Calculated properties

V substituting for Cr in HfNbCr4 (F-43m) (1 in 16) was studied in DFT-HSE06, where its substitution energy E_sub equals -1.4 eV.
The (001) surface of Pd3AuSn (C2/c) (6.9 Å film) was studied in DFT-HSE06, where its theoretical bandgap equals 0.0 eV.
Within SevenNet-l3i5 (machine-learned potential), Sc6SiSe5 (C2/m) (remark: without LO-TO splitting) is found to have a maximum zone-center phonon frequency (no LO-TO splitting) of 369 cm^-1.
Within DFT-r2SCAN, Ca1 Ge1 Mg1 (P4/nmm) is found to have an enthalpy of formation of -0.6 eV atom⁻¹.
Within DFT (LDA), Cu on the Pd site (10-fold site) in Pd5 S2 (P1̄) (1 in 20) (remark: doubtful: the average over energy may be far from the value at the Fermi level itself, and can even change the other way) is found to have a DOS within ~0.4 eV of E_F of 0.597 states/eV per atom.
A (001)-oriented surface of Ni3 Si4 (C2/m) (9.0 Å film) was studied in DFT-HSE06, where its theoretical bandgap equals 0.0 eV.
A (100)-oriented surface of Ag2 Ge1 Mg1 Se4 (I4̄) (11.9 Å film) was studied in HISS, where its IP equals 7.0 eV.
The (010) surface of Ca2Ga3Al (Cm) (9.0 Å film) was studied in PET-OMAD-S (machine-learned potential), where its surface energy equals 0.9 J/m^2.